rev-vdW-DF2 gives the reaction CH2CH(O)CHC* → CHCH(O)CHC* + H* on Ir(111) (remark: this method missed its lab check) an activation energy (Ea) relative to the adsorbed reactant state of 0.75 eV.
r2SCAN+rVV10//rev-vdW-DF2 predicts that the reaction Ru(acac)(CO)2* → Ru(acac)(CO)* + CO* on Ru(10-11) (acac: acetylacetonate) (remark: the same calculation in rev-vdW-DF2 missed its lab check; only an estimate, as no saddle converged) has an activation energy (Ea) relative to the adsorbed reactant state of 0.05 eV.
rev-vdW-DF2 gives the reaction TiCpCl3* → TiCl3* + (Cp)* on Si-terminated TiSi(210) (axes b < c < a) (remark: this method missed its lab check; DFT didn't follow the whole path) an activation energy (Ea) relative to the adsorbed reactant state of 0.77 eV and an Ea,app (from the gas-phase reactant) of -1.31 eV.
optB88-vdW//rev-vdW-DF2 gives AlH2I* → AlH2* + I* on the Al-terminated Al3Ti(110) surface (remark: the same calculation in rev-vdW-DF2 missed its lab check) an activation energy (Ea) relative to the adsorbed reactant state of 0.20 eV and an Ea,app (from the gas-phase reactant) of -1.80 eV.
rev-vdW-DF2 predicts that the reaction Al(CH3)(Cp)* → Al(CH3)* + (Cp)* on Al-terminated Al3Ta(110) (remark: this method missed its lab check; the saddle has no imaginary mode on a rigid slab) has an activation energy (Ea) relative to the adsorbed reactant state of 0.31 eV.
optB88-vdW//rev-vdW-DF2 predicts that the dissociation step *CHCHC(O)CHCHCCH → *CHCHC(O)CHCHC + *CH on the (110) facet of Mo (remark: the same calculation in rev-vdW-DF2 missed its lab check) has an activation energy (Ea) relative to the adsorbed reactant state of 0.70 eV.
RPBE//rev-vdW-DF2 gives the reaction Ru(C6H6)(chd)* → Ru(cyclo[CH2CHCHCHCHCH])(C6H6)* + H* on Ru/Si-terminated CsCl-type RuSi(110) (chd: 1,3-cyclohexadiene) (remark: the reactant is unbound in this method, so this means little; the top lies below the separated reactants or products) an activation energy (Ea) relative to the adsorbed reactant state of 0.45 eV.
rev-vdW-DF2 predicts that the reaction SiHN(C(CH3)(NCH(CH3)2))(CH(CH3)2)* → SiN(C(CH3)(NCH(CH3)2))(CH(CH3)2)* + H* on Ni-terminated δ-Ni2Si(100) (axes b < a < c) (remark: this method missed its lab check; the surface itself rearranges) has an activation energy (Ea) relative to the adsorbed reactant state of 0.09 eV.
rev-vdW-DF2 predicts that the reaction CNH* → NH* + C* on Sc/Si-terminated ScSi(010) (axes c < a < b) (remark: this method missed its lab check; the program warned about an electronic state) has an activation energy (Ea) relative to the adsorbed reactant state of 1.18 eV.
optB88-vdW//rev-vdW-DF2 predicts that the elementary step *Ti(NH2)Br2 → *Ti(HBr)(NH)Br on the N/Ti-terminated (100) surface of TiN (remark: the same calculation in rev-vdW-DF2 missed its lab check; probably too high; only an estimate, as no saddle converged) has an activation energy (Ea) relative to the adsorbed reactant state of 2.90 eV.
RPBE//rev-vdW-DF2 predicts that the bond-scission step SiHN(C(CH3)(NCH(CH3)2))(CH(CH3)2)(ad) → H(ad) + SiN(C(CH3)(NCH(CH3)2))(CH(CH3)2)(ad) on the Si-terminated (111) facet of CoSi2 has an activation energy (Ea) relative to the adsorbed reactant state of 0.53 eV.
r2SCAN+rVV10//rev-vdW-DF2 gives the reaction Cu(acac)2* → Cu(acac)* + acac* on Al-terminated θ-CuAl2(001) precovered with 15.9 Al per nm² (1.83 nm² cell, acac: acetylacetonate) (remark: the same calculation in rev-vdW-DF2 missed its lab check on clean surfaces' barriers; a bond is so stretched that an adsorbate may be little more than its pieces; an adsorbed state may be short-lived; it may split as it lands; the saddle is mainly another motion than the bond's breaking) an activation energy (Ea) relative to the adsorbed reactant state of 0.04 eV.
RPBE//rev-vdW-DF2 gives SiCl3CH3(ads) → CH3(ads) + SiCl3(ads) on C49-TiSi2(021) (Si termination, a < c < b) (remark: the reactant is unbound in this method, so this means little) an activation energy (Ea) relative to the adsorbed reactant state of 2.18 eV.
rev-vdW-DF2 predicts that the reaction Al(CH2CHCH2)(N(CH3)2)* → Al(N(CH3)2)* + CH2CHCH2* on Al/Ni-terminated NiAl(110) (remark: this method missed its lab check) has an activation energy (Ea) relative to the adsorbed reactant state of 0.91 eV.
r2SCAN+rVV10//rev-vdW-DF2 predicts that H2O(ads) → OH(ads) + H(ads) on tetragonal MoSi2(110) (Mo/Si termination) (remark: the same calculation in rev-vdW-DF2 missed its lab check) has an activation energy (Ea) relative to the adsorbed reactant state of 1.10 eV and an Ea,app (from the gas-phase reactant) of 0.30 eV.
RPBE//rev-vdW-DF2 predicts that CH3CH* dissociation to CH3* + CH* on Mo5Si3(110)-Si has an activation energy (Ea) relative to the adsorbed reactant state of 1.92 eV.
r2SCAN+rVV10//rev-vdW-DF2 gives the reaction SiHCH2CHCH2* → CH2CHCH2* + SiH* on Si-terminated IrSi(011) (axes b < a < c) (remark: the same calculation in rev-vdW-DF2 missed its lab check) an activation energy (Ea) relative to the adsorbed reactant state of 0.86 eV.
r2SCAN+rVV10//rev-vdW-DF2 gives the bond scission of adsorbed CH3N(CH)CH3 that gives CH3N(CH)CH2* and H* on copper (111) (remark: the same calculation in rev-vdW-DF2 missed its lab check) an activation energy (Ea) relative to the adsorbed reactant state of 0.97 eV.
optB88-vdW//rev-vdW-DF2 gives the reaction MoO2(NH)Br* → MoO2(NH)* + Br* on Mo/N-terminated β-Mo2N(001) (remark: the same calculation in rev-vdW-DF2 missed its lab check; the program warned about an electronic state) an activation energy (Ea) relative to the adsorbed reactant state of 0.07 eV.
optB88-vdW//rev-vdW-DF2 predicts that the reaction Ta(CH3)2* → Ta(CH3)* + CH3* on N-terminated ε-TaN(10-11) (remark: the same calculation in rev-vdW-DF2 missed its lab check) has an activation energy (Ea) relative to the adsorbed reactant state of 0.70 eV.
optB88-vdW//rev-vdW-DF2 predicts that the reaction Al(CH3CH(CH2)CH3)(Me-amd)* → Al(Me-amd)* + CH3CH(CH2)CH3* on Al/Co-terminated CoAl(110) (Me-amd: N,N'-dimethylacetamidinate) (remark: the same calculation in rev-vdW-DF2 missed its lab check) has an activation energy (Ea) relative to the adsorbed reactant state of 0.36 eV.
optB88-vdW//rev-vdW-DF2 predicts that the reaction NHN* → NH* + N* on Rh(111) (remark: the same calculation in rev-vdW-DF2 missed its lab check) has an activation energy (Ea) relative to the adsorbed reactant state of 1.05 eV.
optB88-vdW//rev-vdW-DF2 predicts that AlBrCl2* dissociation to AlBrCl* + Cl* on the (110) face of the γ phase of TiAl, Al-terminated (remark: the same calculation in rev-vdW-DF2 missed its lab check) has an activation energy (Ea) relative to the adsorbed reactant state of 0.21 eV and an Ea,app (from the gas-phase reactant) of -1.84 eV.
optB88-vdW//rev-vdW-DF2 predicts that SiF3N(CH3)2* dissociation to N(CH3)2* + SiF3* on TaSi2(10-12)-Si (remark: the same calculation in rev-vdW-DF2 missed its lab check) has an activation energy (Ea) relative to the adsorbed reactant state of 0.43 eV and an Ea,app (from the gas-phase reactant) of -0.23 eV.
rev-vdW-DF2 gives CH3CH2CH2CH2(ads) → CH3CH2CH2CH(ads) + H(ads) on CoSi(100) with mixed Co/Si termination (remark: this method missed its lab check) an activation energy (Ea) relative to the adsorbed reactant state of 0.53 eV.
optB88-vdW//rev-vdW-DF2 predicts that the elementary step Al(CH3CH(CH2)CH3)3Br* → Al(CH3CH(CH2)CH3)2Br* + CH3CH(CH2)CH3* over the Al–Sc-terminated (111) surface of Al3Sc (remark: the same calculation in rev-vdW-DF2 missed its lab check) has an activation energy (Ea) relative to the adsorbed reactant state of 0.61 eV.
rev-vdW-DF2 gives SiHF* → SiH* + F* on the Si-terminated Mo3Si(110) surface (remark: this method missed its lab check) an activation energy (Ea) relative to the adsorbed reactant state of 0.69 eV.
RPBE//rev-vdW-DF2 predicts that the bond scission of adsorbed CH3NHCH2CH that gives CH3NHCH2C* and H* on nickel (111) has an activation energy (Ea) relative to the adsorbed reactant state of 0.44 eV.
rev-vdW-DF2 predicts that AlH(CH3)F* dissociation to AlHF* + CH3* on RuAl(100)-Al (remark: this method missed its lab check) has an activation energy (Ea) relative to the adsorbed reactant state of 1.32 eV and an Ea,app (from the gas-phase reactant) of -1.03 eV.
r2SCAN+rVV10//rev-vdW-DF2 gives cyclo[CH2CH2CH2CH2CH2]* → cyclo[CH2CH2CH2CH2CH]* + H* on Si-terminated PtSi(011) (b < a < c) (remark: the same calculation in rev-vdW-DF2 missed its lab check) an activation energy (Ea) relative to the adsorbed reactant state of 1.01 eV and an Ea,app (from the gas-phase reactant) of 0.53 eV.